- bare Ru(0001), reaction Ru(tmm)(CO)3 → Ru(tmm)(CO)2* + CO* (Ru(tmm)(CO)3 = tricarbonyl(trimethylenemethane)ruthenium) at a full inhibitor layer of 1,2-ethanedithiol (bound by ethanedithiol → C2H5S2* + ½ H2; 3.2 per nm²), less one molecule per cell,, 1.57 nm² cell: r2SCAN+rVV10 (remark: an unconfirmed saddle; other bonds change too) qB(reacting C, TS) from Bader charge analysis 0.51 e